| Crystal | System | Functional | Remark | C_Q (e²qQ/h) of ¹⁷O [MHz] | η (EFG) |
|---|---|---|---|---|---|
| glassy InGaZnO4 | O atom (bonded to 2 Ga and 1 Zn; 3.70 Å from the defect) at interstitial H (charge +1; as a hydroxyl; nearest metals In at 2.4 Å, Zn at 2.5 Å, Zn at 2.6 Å, In at 2.6 Å and Ga at 2.7 Å) | DFT (r2SCAN) | such values missed their lab check; a learned potential made the glass | 4.11 | 0.51 |